First-principles data

oxidation of the Si-Si bond in the silicon cluster model SiH(OH)2-SiH3 by aqueous H2O2/HCl, 3 extra explicit H2O, preassociated etchant at 1 mol/L, multistep oxidation
functional: ωB97M-V/SMD//B3LYP-D4
remark: this method missed its lab check; the change with temperature is unreliable
Gibbs free energy barrier at 80 °C (largest rise from the reactants or any preceding minimum): 103.9 kJ/mol
common logarithm of the transition-state theory (TST) rate per bond per second with 1 molar pre-associated etchant at 80 °C: -2.5

H3O⁺ attack on SiH2(OH)-SiH3 (a molecular model of silicon) in water with hydrolysis of the Si–Si bond, microsolvated by 3 additional H2O, c(etchant) = 1 mol/L, direct path without an adduct
functional: ωB97M-V/SMD//B3LYP-D4
remark: this method missed its lab check; the change with temperature is unreliable; probably too high, as the hydronium must stay beside the bond
Gibbs free energy barrier at 80 °C (largest rise from the reactants or any preceding minimum): 162.0 kJ/mol
log10 of the reaction rate per bond in 1/s from the Eyring equation at 80 °C with 1 M etchant: -11.1
Gibbs free energy barrier at 160 °C (largest rise from the reactants or any preceding minimum): 177.8 kJ/mol
log10 of the reaction rate per bond in 1/s from the Eyring equation at 160 °C with 1 M etchant: -8.5

Si-Si bond rupture of SiH2-Si under attack by water (with help from H3PO4) in aqueous solution, on an edge of a ten-atom cage of silicon with H caps, as on a (100) face (cluster model), microsolvated by 3 additional H2O, c(etchant) = 1 mol/L, direct path without an adduct
functional: ωB97M-V/SMD//B3LYP-D4
remark: this method missed its lab check; the change with temperature is unreliable
Gibbs free energy barrier at 80 °C (largest rise from the reactants or any preceding minimum): 139.6 kJ/mol
log10 of the reaction rate per bond in 1/s from the Eyring equation at 80 °C with 1 M etchant: -7.8
Gibbs free energy barrier at 160 °C (largest rise from the reactants or any preceding minimum): 156.3 kJ/mol
log10 of the reaction rate per bond in 1/s from the Eyring equation at 160 °C with 1 M etchant: -5.9